Computed values

tungsten molybdenum silicide (WMoSi4) in P4/mmm, neutral point defect v_Mo, 24-atom supercell; PW91; density of states N(E) averaged over approximately E_F ± 0.4 eV 0.186 states/eV per atom
strontium titanium ruthenium oxide (Sr2TiRuO6) in P4/mmm, point defect N_O (next to 2 Ru), 8.33% N substitution; PBE; density of states N(E) averaged over approximately E_F ± 0.4 eV 0.152 states/eV per atom; electron spin polarization in an energy window around E_F -4.37 %; net spin magnetization integrated over the cell 0.159 μB; largest local spin magnetic moment μ_spin 0.035 μB
CoGeNi3Si3 in Pm; r²SCAN; density of states N(E) averaged over approximately E_F ± 0.4 eV 0.282 states/eV per atom
CGeSi2 in Pmn2_1; r²SCAN+D3(BJ); density of states N(E) averaged over approximately E_F ± 0.4 eV 0.164 states/eV per atom
NbSi2C3 in P3m1, B substituting for C (site 2 of 6), 16.7% B; LDA; density of states N(E) averaged over approximately E_F ± 0.4 eV 0.268 states/eV per atom
intermetallic LaTh3Zn2 in Fmm2; PBEsol; density of states N(E) averaged over approximately E_F ± 0.4 eV 1.173 states/eV per atom
intermetallic AlIn in P4/mmm, point defect Pb_In, 1/16 substitution; r²SCAN (remark: doubtful); density of states N(E) averaged over approximately E_F ± 0.4 eV 0.389 states/eV per atom
intermetallic Nb6AlIn in Pm-3, point defect Ta_Nb, 8.33% Ta substitution; optB88-vdW; density of states N(E) averaged over approximately E_F ± 0.4 eV 1.252 states/eV per atom